orthorhombic Hf2V2CN3 (Pmm2, no. 25) / DFT-r2SCAN / near-Fermi-level density of states (DOS, window half-width ≈ 0.2 eV) 0.368 states/eV per atom / spin polarisation near the Fermi level 47.41 %